DFT results

When a Hf(Sc) center (site 1 of 3) in Sc₃ZrGe₂C₂ (#156) (1-in-12 replacement) is calculated with HSE, the average DOS within approximately ±0.4 eV of the Fermi level is 0.204 states/eV per atom.
When a V(Ni)⁰ center in Ti₂RhNiSb₂ (#160) (24-atom simulation cell) is calculated with TM, the average DOS within approximately ±0.4 eV of the Fermi level is 0.518 states/eV per atom.